Simulation summary

ClHOSr (P63mc) by r2SCAN -> V/N 19 Å³/atom
Pb5STe2Se2 (Imm2) by SevenNet-l3i5 (machine-learned potential) -> V/N 32 Å³/atom
O2PdRb2 (Cmc21), (010) slab, 11.2 Å film by r2SCAN -> computed bandgap energy 0.6 eV
Li3MgRh4Zn4 (Cm) by PBEsol -> V/N 13 Å³/atom
ordered WS1.5Te0.5, Se substituting for S (Se_{S}) (site 2 of 3) in a sheet, 16.7% Se by r²SCAN+rVV10 -> computed widest band gap in the vicinity of the Fermi level 1.651 eV, computed energy separation between the highest filled and lowest empty states 1.651 eV
BeCd3S4 (I-42m), (100) surface, 14.0 Å film by PBEsol -> ionization energy 6.2 eV
BiCO3 (R-3m), two-dimensional structure, 2 layers by rVV10 -> energy of cleavage 0.5 J/m²
AlCoCuIr (F-43m) by SevenNet-0 (machine-learned potential) (remark: without LO-TO splitting) -> ω_max(Γ) 290 cm⁻¹
Zn5SeTe4 (Cm), (010) surface, 8.5 Å film by HSE06 -> electron affinity χ 3.1 eV
S3Se4TeZn8 (R3m) by AM05 -> hole effective mass m_h* harmonically averaged over directions 0.281 m0
Ti4Co3 (R-3), neutral Ti vacancy (next to 6 Co and 2 Ti), 28-atom cell, Ti-rich by PBEsol -> formation enthalpy 1.1 eV
ordered Sb2Se0.5Te2.5 (Imm2), neutral Te antisite on the Sb site (Te_{Sb}) (site 4 of 4), 30-atom cell, from the pure elements by r2SCAN (remark: doubtful: the cells may differ in a second way, such as a distortion that only some of them made, so their differences needn't come from the stated change) -> formation enthalpy -0.5 eV